{"formula": "orthorhombic CaH₂(011) on top of tetragonal CuGaS₂(101)", "xc": "r²SCAN+rVV10", "work per unit area to separate the interface into two free surfaces [J m⁻²]": 1.24, "minimum distance across the interface d_min [angstrom]": 1.60, "dipole-induced potential shift at the interface [eV]": -1.37}